Calculated properties

compound & space group & system & functional & E$_{vac}$ − E$_F$ [eV] \\
\hline
V$_2$WB$_6$ & P6/mmm & (10$\bar{1}$0) slab, 18.1 Å slab & r2SCAN & 5.31 \\
Ag4Al5 & I4/mmm & (100) surface, 12.8 Å film & LDA & 4.33 \\
ordered ZrIn$_{0.5}$Al$_{0.5}$ & I$\bar{4}$m2 & (1 0 0) slab, 6.2 Å slab & HSE06 & 3.73 \\
Ti$_4$Nb$_3$ & I4/mmm & (1 1 0) slab, 9.2 Å slab & HISS & 4.71 \\